1. Ag2Ca2Ge (C2/c, no. 15): r²SCAN permittivity at 633 nm (ε1) -5.0, permittivity at 633 nm (ε2) 21
2. ZrCuSiP (P4/nmm): r²SCAN permittivity at 633 nm (ε1) 8.4, permittivity at 633 nm (ε2) 20
3. Al2Sc6C (Fm-3m, no. 225): r²SCAN permittivity at 633 nm (ε1) -2.6, permittivity at 633 nm (ε2) 16
4. Zn3PtRh2Y3 (P-62m, no. 189): r²SCAN permittivity at 633 nm (ε1) -2.5, permittivity at 633 nm (ε2) 18
5. NiZr3Sb7 (Pnma, no. 62): r²SCAN permittivity at 633 nm (ε1) 8.0, permittivity at 633 nm (ε2) 27
6. Pd2Sr2Ba (Cmc21, no. 36): r2SCAN+rVV10 permittivity at 633 nm (ε1) -2.2, permittivity at 633 nm (ε2) 9.9
7. IrScSi (Pnma, no. 62): r²SCAN permittivity at 633 nm (ε1) 12, permittivity at 633 nm (ε2) 15
8. IrNiCrMo (Pmmm, no. 47): r²SCAN permittivity at 633 nm (ε1) 0.71, permittivity at 633 nm (ε2) 47
9. AuPdNb (I4mm, no. 107): r²SCAN permittivity at 633 nm (ε1) -11, permittivity at 633 nm (ε2) 18
10. Y2Rh5Ga2Bi (P4/mbm): r²SCAN permittivity at 633 nm (ε1) -0.41, permittivity at 633 nm (ε2) 19
11. Ru3CeB2 (P6/mmm, no. 191): r²SCAN permittivity at 633 nm (ε1) 5.4, permittivity at 633 nm (ε2) 25
12. Ti4CuC3 (P63/mmc): r²SCAN permittivity at 633 nm (ε1) 3.4, permittivity at 633 nm (ε2) 19
13. Au3SiBi (Pmn21, no. 31): r²SCAN permittivity at 633 nm (ε1) -3.6, permittivity at 633 nm (ε2) 27
14. Sc6Sb5Te (C2/m, no. 12): r2SCAN+rVV10 permittivity at 633 nm (ε1) 9.9, permittivity at 633 nm (ε2) 14
15. SrCuSn3 (Cmcm): r²SCAN permittivity at 633 nm (ε1) -3.8, permittivity at 633 nm (ε2) 19
16. Tl3Mg5Rb2 (I4/mmm, no. 139): r²SCAN permittivity at 633 nm (ε1) -5.3, permittivity at 633 nm (ε2) 23